Q: What does revTPSS give for KLiSn4Cl10 (I422) (at 4.5 GPa) (remark: doubtful: the result may have an error that comes from the set-up or the analysis)?
A: The electron effective mass is 0.45 m_0.

Task: estimate the MS1 result for 2H-GaS (uniaxially strained by +1.5% along [11-20], zero transverse strain).
Answer: electron effective mass 0.49 m_0